First-principles data

* CsI3 (Pnma), (010) surface, 6.8 Å film: PBE0@PBE electron affinity (EA) 3.3 eV
* hafnium zirconium selenide Hf₃ZrSe₈ (P3̄m1, No. 164), 2D sheet, 1 layer thick: DFT-LDA electron affinity (EA) 5.3 eV
* Zn₄S₂SeTe(010) (Cm, No. 8), 8.1-Å-thick slab: DFT (PBE) electron affinity (EA) 3.7 eV
* CaMg2Bi2 (P-3m1), (0001) surface, 15.2 Å film: DFT (PBEsol) electron affinity (EA) 3.2 eV